Formula	Symmetry	Theory	Remark	Enthalpy of formation [eV/atom]
PbMg3H2	Cmcm	SevenNet-l3i5 (machine-learned potential)	doubtful: it relaxed to a cell whose proportions differ from the given one's by over 8%	-0.09
SrPb2Te3	Immm	DFT-r2SCAN	-	-1.01
Hg3Pb2SeTe4	I4mm	SG4	doubtful: it includes the strain energy of another functional's geometry	-0.12
Cu2Pt3	R-3m	r²SCAN+SOC	-	-0.05
Pb2In8AsP3	Pm	DFT-r2SCAN	-	-0.12
ZrSiC2	P-4m2	vdW-DF2	-	-0.06
Bi10NbZrLa6	P-31m	PET-OMAD-S (machine-learned potential)	-	-0.74
Sn4TiS8Se2	C2/m	r²SCAN+D3(BJ)	-	-0.71
Pt2VMoSe8	P2	r²SCAN+rVV10	doubtful	-0.53
CoCuAs	F-43m	MS-B86bl	-	0.09
MgK2Br2Cl2	I4/mmm	DFT-HSE06	-	-1.96
Ti3Hf3GeSi2	P-62m	DFT (LDA)	-	-0.78
Al2Cu3Pt2	R3m	DFT-PBEsol	-	-0.22
ZnCdSe4	P21/c	BLYP	-	-0.35
Ni5Ir2Fe3	P3m1	DFT-r2SCAN	doubtful: it includes the strain energy of another functional's geometry	0.08
PtSn2TaTe8	P3m1	BEEF-vdW	doubtful: it includes the strain energy of another functional's geometry	-0.15